First-principles data

Calculations on the (114) surface of tetragonal Ti6Ru3ZnAl2 (I4/mmm) with r²SCAN yield a work function of 4.09 eV. With vdW-DF3-opt2, we obtain for Pb5Sn5Se9S (Cm) a volume of 27.6 Å³/atom.